Calculated properties

## wurtzite AlN (P6_3mc), Ti substituting for Al next to Sc substituting for Al, lowest-energy configuration for each charge state
r²SCAN results
remark: not checked against measurements
relaxation volume in charge state 0: 11.4 Å³
strain derivative of the formation energy in charge state 0 under tensile biaxial strain in the (001) plane: -332 meV/%
strain derivative of the defect formation energy for uniaxial stress along [100] (tensile strain positive), charge state 0, minimum over defect orientations: -131 meV/%
highest slope of formation energy vs. tensile strain among defect orientations, uniaxial stress along [100], charge 0: -112 meV/%

## Pd2Si (P-62m), vacancy-mediated migration of Ni, replacing palladium, with a palladium-site vacancy as its partner
optB86b-vdW on r²SCAN geometries results
remark: not checked against measurements; activation energies built on it missed their lab check
diffusion barrier along [001]: 1.23 eV
upper bound on the migration barrier for three-dimensional diffusion: 1.48 eV
peak energy of the highest impurity–vacancy exchange step, measured from the most strongly bound impurity–vacancy pair: 1.06 eV

## amorphous InGaO_x (In/Ga = 1/2), O atom (of a hydroxyl; neighbours Ga at 2.03 Å (which has 5 O), Ga at 2.03 Å (5 O), In at 2.15 Å (6 O); H at 0.971 Å; 0.97 Å from the defect) at an O vacancy holding two H (charge +2; as one H on metal and a hydroxyl; the missing O was bonded to 2 In and 1 Ga; nearest metals Ga at 1.9 Å, In at 2.7 Å, Ga at 3.0 Å, Ga at 3.2 Å and In at 3.4 Å)
HSE06 on r²SCAN geometries results
remark: such values missed their lab check; a learned potential made the glass
oxygen-17 quadrupolar coupling C_Q: -6.30 MHz
η_Q: 0.40

## SiO2 (P4_12_12), tetragonal α-cristobalite, [110] tension, other five stress components relaxed
r²SCAN results
remark: past the first instability in r2SCAN
true stress σ at a tensile strain of 14.7%: 9.57 GPa

## Rh (Fm-3m), cleavage fracture on a (111) plane decorated with Os_Rh substitutional defects, Os at the cleaved surface after relaxation, Os areal density 4.0 nm⁻², i.e. 1 per 4 in-plane primitive cells, uncharged cell, interlayer spacing 2.19 Å at the cut
r²SCAN results
remark: r2SCAN probably overstates the clean faces' magnetism
q_Bader(Os): 0.06 e
minimum Os-Rh distance: 2.577 Å
height of osmium relative to the outermost substrate atom: -0.11 Å

## dissociation of adsorbed CH3CHCHC into adsorbed CH3CCHC and H on Ir(100)
harmonic transition-state theory on r²SCAN+rVV10//rev-vdW-DF2 results
remark: the same calculation in rev-vdW-DF2 missed its lab check on barriers
log10 of the forward rate constant in s⁻¹ at 200 °C: 7.6
log10 of the forward rate constant in s⁻¹ at 300 °C: 8.5
log10 of the forward rate constant in s⁻¹ at 400 °C: 9.2
base-10 logarithm of the per-site reverse rate constant in s⁻¹ at 300 °C and unit coverages: 5.2

## β-Si3N4, Si-on-N antisite defect next to Ge substituting for Si, charge +2, spin 1/2, on the N site with 3 Si at a mean 1.74 Å, about Cs symmetry, nucleus: Si with 3 N at 1.72 to 1.75 Å, 2.5 Å from the atom with the most spin, mean of 2 alike
PBEsol on HSE06 geometries results
spin-up minus spin-down electron count in the atom's Voronoi cell: 0.158 electrons

## reaction Mo(N(CH3)2)* → Mo(CH3NCH2)* + H* on Mo/Si-terminated tetragonal MoSi2(110)
harmonic transition-state theory on RPBE//rev-vdW-DF2 results
remark: the barrier may be too low, as DFT didn't follow the whole path
log10 of the forward rate constant in s⁻¹ at 200 °C: 5.7
log10 of the forward rate constant in s⁻¹ at 300 °C: 6.9
log10 of the forward rate constant in s⁻¹ at 400 °C: 7.8
base-10 logarithm of the per-site reverse rate constant in s⁻¹ at 300 °C and unit coverages: 13.1

## monoclinic HfO2, Sc substituting for Hf next to C substituting for O, lowest-energy configuration for each charge state
r²SCAN results
remark: the spin is unsure; its two charges lie on unlike sites or axes; not checked against measurements
(+1/+2) CTL above the VBM: 2.19 eV
pressure coefficient of ε(+2/+1) − E_V: 19 meV/GPa
pressure derivative of the (+2/+1) level depth below the conduction-band minimum: -14 meV/GPa

## gaseous PtO2, name: platinum dioxide
CCSD(T)//ωB97X-D3(BJ) results
remark: not checked against measurements; this method's vertical and adiabatic electronic energies are in an impossible order, so at least one is poor
vertical ionisation energy (VIE): 11.96 eV

## amorphous Ga2O3, Ga atom (bonded to 6 O at 1.87 to 2.22 Å), defect-free, quenched sample 8
LAK on r²SCAN geometries results
remark: such values missed their lab check; a learned potential made the glass
⁷¹Ga C_Q: 9.0 MHz

## 4H-SiC(0001) with one H per top Si atom, after an uptake of 3.1 HCl nm⁻², A = 0.98 nm² per surface cell
r²SCAN+rVV10 results
remark: a rebuilt layer, which a real surface needn't reach; from a provisional projection; on the hexagonally stacked one of this polytype's two terraces
ICOHP(H-C), mean for added H bonded to 1 C: -8.13 eV
average H–C ICOBI of added H atoms coordinated to 1 C: 0.93

## Ta (P4_2/mnm), diffusion of interstitial Ag
optB86b-vdW on r²SCAN geometries results
remark: the same calculation in r2SCAN missed its lab check; a lower path may be missing
highest transition-state energy, with the substitutional dopant as the zero of energy: 4.52 eV

## bare (-111) surface of the monoclinic polymorph of ZrO2, ordered monolayer of the thiol C6H5F9S (R-SH → RS* + H*, R = 1H,1H,2H,2H-perfluorohexyl, H* on a surface anion), areal density 2.25 nm⁻², 1-molecule supercell
rev-vdW-DF2 results
remark: this kind of calculation missed its lab check; such tilts were far too large
polar angle of the tail axis measured from the substrate normal: 62 degrees

## Hf-site Ge near the a-HfO2/a-SiO2 interface, 7-coordinated site (all O) in amorphous HfO2, 0.1 Å away from interface 2
r²SCAN results
remark: one site in one model; includes a wider rearrangement of the stack; involves a charge at which the stack's own anions bond to each other; not converged with the cell's size; the same calculation in HSE06 missed its lab check
effective electron correlation energy, U_eff, of the defect in charge state +1: -1.59 eV

## amorphous GaZnO_x (Ga/Zn = 1/1), O atom (bonded to 3 Ga; 3.00 Å from the defect) at an O vacancy (charge 0; the missing O was bonded to 2 Ga and 1 Zn; nearest metals Ga at 1.5 Å, Ga at 1.6 Å, Zn at 2.3 Å, Zn at 3.3 Å and Ga at 3.6 Å)
r²SCAN results
remark: such values missed their lab check; a learned potential made the glass
oxygen-17 quadrupolar coupling C_Q: 5.88 MHz
η_Q: 0.37

## CH2CH* dissociating to CH2C* + H* on Al/Cu-terminated η2-CuAl(001) (b < c < a)
rev-vdW-DF2 results
remark: this method missed its lab check
E_a from the adsorbed reactant: 1.45 eV

## dimerized Si(100)-(2×1) with one terminal Si-Br bond per dimer atom, etch step (*Si)SiBr3 + Cl2(g) → *SiCl + SiBr3Cl(g) (Cl2 breaking the last Si-Si back bond; once the site has reacted with 2 Br2), 1.18 nm² slab model
r²SCAN+rVV10 results
remark: includes the strain of a crowded layer; its k-points omit Γ, so the gap may be too wide; may include the relief of strain in an etched pit
E_HOMO of the reacted slab (E_vac = 0, any gas product removed): -5.97 eV
bottom of the slab's unoccupied states relative to vacuum at the end of the step, with any evolved gas removed: -4.46 eV

## Cu (Fm-3m), vacancy-mediated migration of La, replacing copper, with a copper-site vacancy as its partner
r²SCAN results
Bader atomic charge of lanthanum in the transition-state configuration: 1.16 e
La magnetic moment at the saddle point: 0 μ_B
defect relaxation volume in the saddle-point configuration: 19.2 Å³
d_min(La-Cu) at the TS: 2.67 Å

## (0001) surface of rhenium carrying 3.8 Cl per nm² on the terrace, etch step *ReCl2 + *Cl → ReCl3(g) (the Re is an adatom, and takes Cl from the terrace), A = 1.05 nm² per surface cell
rev-vdW-DF2//r²SCAN+rVV10 results
remark: not checked against measurements; the open-shell product is less sure
E_rxn to the isolated products: 6.26 eV
product desorption energy: 5.49 eV

## amorphous 5:1:6 indium-gallium-zinc oxide, O vacancy holding one H (charge 0; as H on metal; the missing O was bonded to 1 In, 1 Ga and 1 Zn; nearest metals Ga at 2.0 Å, In at 2.1 Å, Zn at 2.5 Å, Zn at 3.3 Å and Zn at 3.7 Å)
HSE06 on r²SCAN geometries results
remark: not checked against measurements; a learned potential made the glass; it may ionize in a larger cell; this form is never the stable one in HSE06
square root of the second central moment of the full EPR spectrum due to In, Ga and H hyperfine interactions: 547.6 mT
overall ESR hyperfine broadening from In, Ga and H nuclei (standard deviation σ, single dominant nucleus excluded): 11.3 mT
spin-density participation ratio normalised to a cell of about 160 atoms: 0.031

## Si3N4 on the polar faces of Al0.25Ga0.75N, Si atom (bonded to 3 N at 1.76 to 1.83 Å and 1 Si at 2.58 Å; 1.3 Å from the defect's centre; 3.3 Å into the amorphous Si3N4 from the interface at the N face (000-1) of Al0.25Ga0.75N) at an N vacancy (charge +1; 4.0 Å into the amorphous Si3N4 from the interface at the N face (000-1) of Al0.25Ga0.75N) in a stack
HSE06 ΔSCF results
remark: atoms' shifts narrowly missed their lab check; one small model of the interface; the frozen core made Si's shifts 12% too large in test molecules
Si 2p BE shift vs. the same atom without the defect: 0.58 eV

## reaction acac* → CH3C(O)CHC(CH2)O* + H* on Al/Cu-terminated θ-CuAl2(101), acac: acetylacetonate
harmonic transition-state theory on r²SCAN+rVV10//rev-vdW-DF2 results
remark: the same calculation in rev-vdW-DF2 missed its lab check on barriers
log10 of the forward rate constant in s⁻¹ at 200 °C: 2.6
log10 of the forward rate constant in s⁻¹ at 300 °C: 4.2
log10 of the forward rate constant in s⁻¹ at 400 °C: 5.4
base-10 logarithm of the per-site reverse rate constant in s⁻¹ at 300 °C and unit coverages: 4.9

## TaN (P-6m2), unsupported 3.03-nm-thick nanosheet with (0001) faces, made, atomic layers: 21, termination: Ta on both faces
RPBE on rescaled r²SCAN geometries results
remark: functionals differ widely on its moments
largest atomic moment, m_max: 0.00 μ_B

## a-Al2O3 with OH coverage of 7.2 nm⁻², surface Al atom (bonded to 5 O, and to O of the adsorbate; 1.9 Å below the adsorbate-free surface's top heavy atom) beside intact adsorbed Si(OEt)4, θ = 0.45 nm⁻²
PBEsol ΔSCF on r²SCAN+rVV10 geometries results
remark: its lab check passed, but had no case like this; one small patch, and a learned potential made the glass; the surface is metastable, as it has a lower form; its calibration, in a metal, may not carry over
Al 2p3/2 BE (vs. E_vac of the adsorbate-free surface, one-point calibration to experiment): 79.67 eV

## PH3 adsorption on the bare tetragonal-phase SrTiO3(001) slab, TiO2 termination, molecularly adsorbed at 0.83 per nm²
r²SCAN+rVV10 results
remark: not checked against measurements; the real surface's reconstruction is left out
electronic adsorption energy ΔE_ads, exothermic negative: -0.68 eV

## the gas-phase ligand exchange BBr3 + GeH4 → BHBr2 + GeH3Br
PBE0-D3(BJ)//ωB97X-D3(BJ) results
remark: not checked against measurements
ΔH_rxn at 298 K: -9.9 kJ/mol

## amorphous 1:4:1 indium-gallium-zinc oxide, Ga atom (bonded to 5 O; to 4 O without the defect; 2.39 Å from the defect) at an O vacancy holding two H (charge +2; as one H on metal and a hydroxyl; the missing O was bonded to 2 Ga and 1 Zn; nearest metals Ga at 1.8 Å, Ga at 1.9 Å, Zn at 2.6 Å, Ga at 2.9 Å and Ga at 3.7 Å)
HSE06 on r²SCAN geometries results
remark: such values missed their lab check; a learned potential made the glass
⁷¹Ga C_Q: -23.5 MHz

## gaseous Cr(CO)5(SMe2)⁻, in loosely held pieces, anion of: pentacarbonyl(dimethyl sulfide)chromium
ωB97M-V//ωB97X-D3(BJ) results
2S+1 (ground state): 2

## amorphous 2:3:1 indium-gallium-zinc oxide, O atom (bonded to 2 In, 1 Ga and 1 Zn; 2.57 Å from the defect) at interstitial H (charge -1; as H on metal; nearest metals In at 1.8 Å, Zn at 1.9 Å, Ga at 2.3 Å, In at 2.6 Å and In at 3.5 Å)
r²SCAN results
remark: such values missed their lab check; a learned potential made the glass; usually not the lowest form at this charge; includes a lasting rearrangement of the glass
oxygen-17 quadrupolar coupling C_Q: -1.91 MHz
η_Q: 0.86

## a single Mg adatom at an A step (with a square microfacet) of Ag(111)
transition-state theory on r²SCAN+rVV10 results
remark: this method missed its lab check on barriers
interlayer mass-transport rate per path, hopping mechanism, downward, at 25 °C: 7.1e+06 s⁻¹
interlayer mass-transport rate per path, hopping mechanism, downward, at 100 °C: 9.5e+07 s⁻¹
interlayer mass-transport rate per path, hopping mechanism, downward, at 250 °C: 1.8e+09 s⁻¹
interlayer mass-transport rate per path, hopping mechanism, downward, at 400 °C: 9.4e+09 s⁻¹

## TiN(111), with a full layer of O in the places of the next N, and H on one O in three, O atom (in a molecule with no bond to the surface; bonded to H and C; accepting an H bond from O, donating an H bond to O) of intact adsorbed MeOH, coverage 1.08 per nm²
PBEsol ΔSCF on r²SCAN+rVV10 geometries results
remark: not checked against measurements; an idealized termination; the hole is probably overscreened in this small cell
core-level O 1s binding-energy shift (relative to O bonded to H and C in gaseous MeOH, after adding the adsorbate-free surface's work function): -2.09 eV